Calculated properties

crystal, space group, case, functional, remark, Fermi contact term for ⁶⁹Ga [MHz], Ga-69 dipolar hyperfine constant A_dip (A∥ = A_iso + 2A_dip) [MHz]
wurtzite GaN, "P63mc, No. 186", "calcium on the gallium site complexed with zinc on the gallium site, charge -1, spin 1/2, about Cs symmetry, nucleus: Ga with 4 N at 1.94 to 1.95 Å, 3.35 Å from the atom with the most spin", PBEsol on HSE06 geometries, the isotropic part lacks core polarization, -10.6, 0.45